Computed values

According to r2SCAN, tetragonal IrLa₈Rh₅ in I4̄ has a ⟨V_Bader⟩(La) of 23.2 Å3, a ⟨V_Bader⟩(Rh) of 29.3 Å3 and a ⟨V_Bader⟩(Ir) of 31.3 Å3.
At the r2SCAN+rVV10 level, triclinic C₁₃H₁₃NOSe in P1̄ shows a nearest-neighbour H–O distance of 0.99 Å, a nearest-neighbour C–H distance of 1.08 Å, a nearest-neighbour C–N distance of 1.35 Å, a nearest-neighbour C–O distance of 1.35 Å, a first-neighbor distance r(C–C) of 1.37 Å and a nearest-neighbour C–Se distance of 1.86 Å.
According to HSE06, cubic Ba₂InNpO₆ in Fm3̄m has a calculated minimum vertical gap between the valence and conduction bands of 3.12 eV.
At the r2SCAN+rVV10 level, monoclinic AgCl₆NaZn₂ in C2/c shows an energy above the ground-state hull of 12 meV atom⁻¹, an E_coh of 2.96 eV atom⁻¹ and a ρ_calc of 3.33 g/cm^3.
At the r2SCAN level, tetragonal Al₈Y in I4/mmm shows a first-neighbor distance r(Al–Al) of 2.73 Å and a nearest-neighbour Y–Al distance of 3.02 Å.
At the r2SCAN level, monoclinic Ge₄InRh₂Y₄ in C2/m shows a cell volume per atom of 20.5 Å³ per atom.
According to r2SCAN, monoclinic CF₃ORb in P2₁/c has a formation energy of -2.15 eV atom⁻¹.
According to r2SCAN, hexagonal BiC₂CuSc₄ in P6̄m2 has a Re εr at 633 nm wavelength of 7.3 and an imaginary part of the relative permittivity at 633 nm of 15.
At the r2SCAN+rVV10 level, monoclinic Ba₂Br₂CN₂ in C2/m shows an energy above the ground-state hull of 0.0 meV atom⁻¹, an E_coh of 5.20 eV atom⁻¹ and a ρ_calc of 4.29 g/cm^3.
At the r2SCAN+rVV10 level, triclinic C₁₂H₁₄Cu₃N₁₆O₆ in P1̄ shows a ⟨V_Bader⟩(Cu) of 10.8 Å3, a ⟨V_Bader⟩(C) of 8.1 Å3, a ⟨V_Bader⟩(O) of 17.2 Å3, a ⟨V_Bader⟩(N) of 13.9 Å3 and a ⟨V_Bader⟩(H) of 5.0 Å3.
At the r2SCAN level, Zn2As2O7 in C2/m shows an effective mass of electrons of 0.32 m_0.
At the r2SCAN+U level, orthorhombic MgNi₂O₄ in Cmcm shows a nearest-neighbour Ni–O distance of 1.88 Å and a nearest-neighbour Mg–O distance of 2.02 Å.
At the HSE06 level, orthorhombic CrFeP in Pnma (remark: HSE06's gap comes out well under the semilocal one, so its electrons may have settled in another state) shows a calculated E_gap of 0.00 eV.
At the r2SCAN level, monoclinic Na₂NpO₄Sr in P2/m shows an effective mass of electrons of 3.40 m_0.
At the r2SCAN level, Rh2AuAl3 in P4/mmm shows a reflectivity (450 nm) of 46 %, a reflectivity (550 nm) of 45 %, a reflectivity (633 nm) of 62 % and a reflectivity (650 nm) of 65 %.
According to r2SCAN, rhombohedral AlNa₄S₈Sc₃ in R3̄m has a magnitude of CQ(Al) of 0.598 MHz and a frequency of the uppermost Al NQR line of 0.179 MHz.